rev-vdW-DF2 run on adsorbed Al(C₂H₅)₂Cl on Al-terminated NiAl(100) (remark: some starts fell apart, so it may be short-lived) finished: minimum Al(ads)-Al(surf) bond distance = 2.51 angstrom, d(C_ads–Al_surf), shortest = 2.14 angstrom, d(Cl_ads–Al_surf), shortest = 2.36 angstrom, longest aluminum-carbon bond length in the adsorbate = 2.30 angstrom, internal C-C bond length of the adsorbate = 1.54 angstrom, length of the Al–Cl bond in the adsorbed state = 2.40 angstrom
rev-vdW-DF2 run on Al(CH₃) adsorbed on the mixed aluminum/cobalt-terminated (110) face of CoAl already carrying 14.3 aluminum adatoms per square nanometer, 0.91 nm² cell finished: minimum Al(ads)-Al(surf) bond distance = 2.84 angstrom, length of the Al–C bond in the adsorbed state = 1.98 angstrom, length of the C–H bond in the adsorbed state = 1.10 angstrom